First-principles data

| Formula | Case | Method | Remark | Result |
|---|---|---|---|---|
| decomposition of surface-bound CHCCHCCCHCHO to surface-bound CHCCHCCCHCO and hydrogen adatom on Ru(10-11) | - | harmonic transition-state theory on optB88-vdW//rev-vdW-DF2 | the same calculation in rev-vdW-DF2 missed its lab check on barriers | log10 of the forward rate constant in s⁻¹ at 200 °C 12.0; log10 of the forward rate constant in s⁻¹ at 300 °C 12.1; log10 of the forward rate constant in s⁻¹ at 400 °C 12.3; lg(k_rev/s⁻¹) at 300 °C, site-normalised, unit coverages 6.9; log10 of the probability of reaction per surface impingement from the gas at 300 °C 0.0 |
| hydrogenation of the surface acac ligand to Hacac* by NH3*, leaving NH2*, on Mo(321) | Hacac: acetylacetone (enol), acac: acetylacetonate | harmonic transition-state theory on r²SCAN+rVV10//rev-vdW-DF2 | the same calculation in rev-vdW-DF2 missed its lab check on barriers | common logarithm of the rate constant of the forward reaction in s⁻¹ per site, at 200 °C and unit coverages 3.6; common logarithm of the rate constant of the forward reaction in s⁻¹ per site, at 300 °C and unit coverages 5.0; common logarithm of the rate constant of the forward reaction in s⁻¹ per site, at 400 °C and unit coverages 6.0; lg(k_rev/s⁻¹) at 300 °C, site-normalised, unit coverages 4.7 |